BeAl2O4 (010) [Pnma] on top of LiI (110) [Fm-3m], lattice match 2 by r²SCAN+rVV10 → work of separation 0.777 J m⁻², closest atomic contact across the interface 1.80 Å, interfacial dipole -0.260 eV
FeCo (110) [Pm-3m]/GaN (110) [F-43m] by r²SCAN+rVV10 with HSE06 band edges (remark: this method failed a lab check: a barrier's change between two metals on one substrate) → electron injection barrier 0.992 eV, hole injection barrier 2.01 eV
bilayer with WTeSe on top of HfS2 by r²SCAN+rVV10 with HSE06 band edges → CBO (top layer relative to the bottom layer) 0.907 eV
TiTe2 (0001) [P-3m1] on top of TaP (103) [I4_1md] by r²SCAN+rVV10 → work of separation 0.486 J m⁻², closest atomic contact across the interface 3.00 Å, contact potential across the interface 0.0776 eV
NaInSe2 (10-14) [R-3m]/CaS (100) [Fm-3m] heterostructure by r²SCAN+rVV10 with HSE06 band edges → VBO (film relative to the substrate) 0.643 eV, CBO (film relative to the substrate) -0.971 eV
CsF (100) [Fm-3m] on top of Si (110) [Fd-3m], lattice match 2 by r²SCAN+rVV10 → work of separation 0.299 J m⁻², closest atomic contact across the interface 1.71 Å, interfacial dipole -1.93 eV
RbHgF3 (100) [Pm-3m] on top of Si2CN4 (100) [Aea2] by r²SCAN+rVV10 → work of separation 1.88 J m⁻², closest atomic contact across the interface 1.60 Å, interfacial dipole -1.43 eV
Cmcm ScGe(010) on Amm2 SrNb6O16(010) by r²SCAN+rVV10 (remark: this method failed a lab check: work of separation) → work of separation 2.27 J m⁻²
ZnTe (110) [F-43m]/SrO (100) [Fm-3m] heterostructure by r²SCAN+rVV10 with HSE06 band edges → VBO (film relative to the substrate) 1.09 eV, CBO (film relative to the substrate) -1.65 eV
LaLu0.5In0.5O3/Pb0.5Ba0.5ZrO3, pseudomorphic on LaSc0.75Lu0.25O3(001) by a dielectric-dependent hybrid + spin-orbit coupling (remark: this method failed a lab check: barrier for electrons) → CBO (second layer relative to the first layer) -1.51 eV
Ag (111) [Fm-3m] on top of Ca2SiO4 (010) [Pnma], lattice match 2 by r²SCAN+rVV10 → closest atomic contact across the interface 2.38 Å, interfacial dipole 1.65 eV
ML WSSe (Se side down) contacted by CoSi2 (111) by r²SCAN+rVV10 → W_ad (unrelaxed) 0.372 J m⁻², vertical separation d_z at the interface 3.25 Å, work function Φ of the contact 5.29 eV, vacuum level with the sheet relative to that without it 0.390 eV